With DFT-HSE06, we obtain for CdYRbS3 (Cmcm) a computed band gap of 3.70 eV.

Calculations on V2Ba3O7 (I4/mmm) with r²SCAN+rVV10 yield a formation energy of -3.04 eV per atom.

Calculations on InZr3N (Cmcm) with DFT (LDA) yield a bulk modulus of 145 GPa.

With r²SCAN+rVV10, we obtain for GdSI (Pmmn) a volume of 34.9 Å³ per atom.

Measurements on SrHfO3 (orthorhombic perovskite, Pnma) find a density of 7.6 g/cm³. With DFT-r2SCAN, we obtain for cubic SrHfO3 (Pm-3m) a density of 7.47 g/cm³, an energy above competing phases of 39 meV/atom and a cohesive energy of 6.95 eV/atom.

Calculations on CuCoZr2Ge2 (P3m1) with r²SCAN+rVV10 yield a formation energy of -0.67 eV per atom.

With DFT-HSE06, we obtain for AuY11F36 (P1) a computed band gap of 3.29 eV.

With RPBE, we obtain for a Ga2Zr5C3(01-12) slab (R-3m) an adsorption energy of O by RPBE of -2.00 eV.